compound	system	method	remark	initial-state average ICOHP of the back bonds to Zr left unbroken, for surface O that gains 1 added H neighbours [eV]	mean ICOHP of the intact O–Zr back bonds after modification, for surface O bonded to 1 added H [eV]
m-ZrO2(-111), initially bare, θ(HBr) = 6.8 nm⁻²	lateral cell area of 1.33 nm²	r2SCAN+rVV10	a rebuilt layer, which a real surface needn't reach; from a provisional projection	-3.96	-3.05